InGaB4 (space group Immm); PBEsol; density of states within about 0.2 eV of the Fermi level: 0.210 states/eV per atom